At the a mean-field microkinetic model on optB88-vdW//rev-vdW-DF2 (worse than guessing on published processes) level, the Ru(butadiene)(ethylbenzene)/CH3CH2OH thermal ALD process for Ru on Ru(0001) (doses: 10 Pa for 2 s then 100 Pa for 10 s, with 5 s purges, PhEt: ethylbenzene) (remark: this model missed its lab check; the precursor already loosens a ligand as it lands; the model has no sink for the precursor's carbon, so any that stays limits growth; no growth of Ru, with solid C favoured; that may be false, as this functional puts deposition too far uphill; may be a numerical spike) shows a net growth per cycle (GPC) of Ru at 300 °C of 0.00 atoms/nm².
At the r2SCAN meta-GGA level, a Ga atom (neighbours O at 1.85, 1.86 and 1.90 Å; nearest metal Ga at 2.87 Å; 1.68 Å from the defect) with the most spin in its sphere at an O vacancy (charge +1; the missing O was bonded to 3 Ga; nearest metals Ga at 1.7 Å, Ga at 2.0 Å, Ga at 2.3 Å, Ga at 3.1 Å and Ga at 3.6 Å) in amorphous Ga2O3 (remark: a learned potential made the glass; this form is never the stable one in HSE06) shows a s-orbital spin population in the atom's PAW sphere of 0.100 electrons, a p-electron spin moment of the atom within its PAW sphere of 0.099 electrons and an on-site d spin population (PAW sphere) of 0.015 electrons.
At the rev-vdW-DF2 level, the Nb(110) slab with a single As-for-Nb substitution at 4.6 Å depth shows a z(As) − z(top atoms of clean surface) of -4.58 Å, a distance of As from the ideal lattice position of 0.01 Å, a shortest As–Nb distance of 2.85 Å, a QTAIM charge of As of -1.06 e and a maximum displacement of the host atoms of 0.06 Å.
At the rev-vdW-DF2 level, SiBrCl2 adsorbed on Si-terminated tetragonal WSi2(112) (remark: some starts fell apart, so it may be short-lived) shows a net Bader charge of the adsorbate of -0.29 e, a work function change upon adsorption at one adsorbate per 1.24 nm² of 0.37 eV and a top harmonic vibrational frequency of the adsorbed species of 535 cm-1.